crystal & symmetry & theory & elastic shear modulus [GPa] & Young's modulus E [GPa] & ν & mass per unit volume [g/cm^3] & bulk modulus [GPa] & elastic anisotropy (universal index) \\
\hline
tetragonal Mn1 Ru2 Sc1 & P4/mmm & r2SCAN meta-GGA & 86.1 & 221 & 0.28 & 8.48 & 168 & 0.13 \\
monoclinic Au1 S2 Se1 Sn4 & P2/m & r2SCAN meta-GGA & 21.6 & 57.7 & 0.34 & 6.97 & 58.0 & 2.2 \\
orthorhombic Ba1 Mn1 Se3 Sr1 & Pnma & r²SCAN+rVV10 & 24.1 & 61.3 & 0.27 & 5.02 & 44.2 & 0.07 \\
tetragonal Ag1 Si2 Sr1 Zn1 & I-4m2 & r2SCAN meta-GGA & 51.6 & 126 & 0.22 & 5.38 & 75.5 & 0.15 \\
L12 YPd3 & Pm-3m & r2SCAN meta-GGA & 58.3 & 153 & 0.31 & 9.87 & 138 & 0.31 \\
monoclinic UO2(H2AsO4)2·H2O & C2/c & r²SCAN+rVV10 & 18.7 & 47.7 & 0.28 & 4.53 & 35.0 & 1.4 \\
orthorhombic As3 Sc4 Te1 & Cmmm & r2SCAN meta-GGA & 58.0 & 142 & 0.22 & 5.10 & 86.1 & 0.42 \\
tetragonal Ga2 Pd2 Sm1 & I4/mmm & r2SCAN meta-GGA & 22.9 & 64.0 & 0.40 & 8.97 & 104 & 2.1 \\